Simulation summary

| Crystal | Space group | System | Functional | Remark | Result |
|---|---|---|---|---|---|
| RhBi2 | P-1 | r²SCAN geometry, a < b < c setting | r²SCAN + spin-orbit coupling + Boltzmann transport with a constant relaxation time | the same calculation in r2SCAN missed its lab check on Hall coefficients for a constant mean free path; without dispersion, so weakly bound layers or chains may lie too far apart; a component's sign depends on the scattering that is assumed | orientation-averaged normal Hall coefficient at 295 K (low field, negative for n-type conduction) 13.7 ×10⁻¹⁰ m³/C |
| NaSn2As2 | R-3m | r2SCAN lattice parameters and atomic positions | r²SCAN + spin-orbit coupling + Boltzmann transport with a constant mean free path | the same calculation in r2SCAN missed its lab check; without dispersion, so weakly bound layers or chains may lie too far apart; the mean Hall coefficient's sign depends on the scattering that is assumed; so anisotropic that a polycrystal's value can lie far from the mean | weak-field ordinary Hall coefficient at 295 K with the magnetic field along the a axis 7.47 ×10⁻¹⁰ m³/C; low-field ordinary Hall coeff. (295 K, B ∥ c, n-type negative) 2.22 ×10⁻¹⁰ m³/C; orientation-averaged normal Hall coefficient at 295 K (low field, negative for n-type conduction) 5.72 ×10⁻¹⁰ m³/C |
| LiRh3 | Imm2 | r²SCAN geometry, a < c < b setting | HSE06 + Boltzmann transport with a constant relaxation time | the same calculation in r2SCAN missed its lab check on Hall coefficients for a constant mean free path; so anisotropic that a polycrystal's value can lie far from the mean | weak-field ordinary Hall coefficient at 295 K with the magnetic field along the a axis 0.392 ×10⁻¹⁰ m³/C; ordinary Hall coefficient R0 at 295 K in a weak field parallel to b (negative for electron-like carriers) 0.831 ×10⁻¹⁰ m³/C; low-field ordinary Hall coeff. (295 K, B ∥ c, n-type negative) 1.09 ×10⁻¹⁰ m³/C; orientation-averaged normal Hall coefficient at 295 K (low field, negative for n-type conduction) 0.771 ×10⁻¹⁰ m³/C |
| TaPd2 | Immm | r2SCAN structure, axes a < b < c | r²SCAN + Boltzmann transport with a constant mean free path | this method missed its lab check; the mean Hall coefficient's sign depends on the scattering that is assumed; so anisotropic that a polycrystal's value can lie far from the mean | weak-field ordinary Hall coefficient at 295 K with the magnetic field along the a axis -0.032 ×10⁻¹⁰ m³/C; ordinary Hall coefficient R0 at 295 K in a weak field parallel to b (negative for electron-like carriers) -1.90 ×10⁻¹⁰ m³/C; low-field ordinary Hall coeff. (295 K, B ∥ c, n-type negative) 0.233 ×10⁻¹⁰ m³/C; orientation-averaged normal Hall coefficient at 295 K (low field, negative for n-type conduction) -0.566 ×10⁻¹⁰ m³/C |